First-principles data

Crystal; Symmetry; System; Functional; Remark; Result
hexagonal Hf4Mo4C7N; P63mc; -; DFT-r2SCAN; -; net magnetic moment 0.00 μB per atom
orthorhombic silver molybdate; Fddd; (001) face; the study of adsorption in HSE06 (starting from r²SCAN+rVV10's structures); -; adsorption energy of CO by HSE06 -0.18 eV
rhombohedral LiMn2Si2Te6; R-3; -; DFT-r2SCAN; -; theoretical band gap 0.00 eV
NaSbTe3O12·H2O; P1; -; DFT-r2SCAN; -; volume 12.9 Å³ per atom
PbThO4; P2/c; -; HSE06+D3; -; "theoretical least direct gap 3.09 eV; theoretical band gap with spin-orbit coupling 2.92 eV; density 10.06 g/cm³; energy above competing phases 50 meV/atom"
triclinic La3ThW6O24; P1; -; DFT-HSE06; -; "theoretical band gap with spin-orbit coupling 1.36 eV; energy above competing phases 29 meV/atom"
orthorhombic Cs2AgI3; Pnma; -; r²SCAN+rVV10; -; formation energy -1.30 eV per atom
trigonal TiNbHgB3; P-3m1; -; DFT-r2SCAN; -; "density 8.92 g/cm³; energy above competing phases 110 meV/atom; cohesive energy 5.76 eV/atom; states at Fermi level 0.36 per eV per atom"
tetragonal Nb2N3; P-4m2; -; DFT-r2SCAN; -; "mean surface energy of the equilibrium shape 1.69 J/m²; share of the equilibrium shape on its main form of face 34 %; flatness of the equilibrium shape 1.12; elongation of the equilibrium shape 1; sphericity of the equilibrium shape 0.94; formation energy of a 5 nm particle -0.976 eV per atom"
Cd2V2O7; Fd-3m; (211) surface; r²SCAN+U; perhaps lowered by a distortion; surface energy 0.68 J/m²
Tl2WO4; C2; ion: Tl, by: vacancy, directions: 1; a search for hops corrected in HSE06 (with a learned potential, which alone relaxed some or all structures); -; migration barrier for Tl by vacancies along the easiest path, by HSE06 0.44 eV
Sc3Zr4N8; C2/m; (111) surface; DFT-r2SCAN; -; work function 2.67 eV
tetragonal CdGa2SiP4; I-42m; -; DFT-r2SCAN; -; volume 20.8 Å³ per atom
Ga2AlIrO6; P21/m; carriers: electrons; DFT-HSE06; -; "electron mass in HSE06, in the lightest direction 0.35 mₑ; electron mass in HSE06, in the heaviest direction 0.37 mₑ; assured density-of-states mass of the electrons in HSE06 0.35 mₑ; complexity factor of the electrons in HSE06 1; assured complexity factor of the electrons in HSE06 1; least vertical distance from the electrons' band to the next, near its edge, in HSE06 0.76 eV"
trigonal Er5Rh2B9; P-3m1; -; a learned potential, on a structure that the potential relaxed and DFT didn't; -; "volume by a learned potential, on a structure that it relaxed and DFT didn't 12.44 Å³ per atom; formation energy by a learned potential, on a structure that it relaxed and DFT didn't -0.619 eV per atom; energy above rivals by a learned potential, on a structure that it relaxed and DFT didn't 102 meV per atom"
orthorhombic SrCa2N2; Pbcn; -; r²SCAN+U; -; "shear modulus 36 GPa; Young's modulus 91 GPa"